1. Ag<sub>8</sub>Al<sub>7</sub>RhO<sub>16</sub> [P-3m1]: r2SCANh calculated band-gap energy 2.2 eV
2. Ti<sub>15</sub>WS<sub>32</sub> [R-3m]: r2SCANh calculated band-gap energy 0.0 eV
3. cheremnykhite (Pb<sub>3</sub>Zn<sub>3</sub>V<sub>2</sub>TeO<sub>14</sub>): HSE06 calculated band-gap energy 4.3 eV; vs lab value: band gap = 3.68 eV (trigonal)
4. In<sub>2</sub>SnO<sub>5</sub> [Cmcm]: HSE06 calculated band-gap energy 3.0 eV
5. Mg<sub>3</sub>Ga<sub>2</sub>Se<sub>6</sub> [R3]: HSE06 calculated band-gap energy 2.4 eV
6. Mg<sub>15</sub>CdB<sub>144</sub>N<sub>16</sub> [R3m]: r²SCAN calculated band-gap energy 1.8 eV
7. BaInP [Pnma]: HSE06 calculated band-gap energy 0.0 eV
8. MgInGaO<sub>4</sub> [R3m]: HSE06 calculated band-gap energy 3.8 eV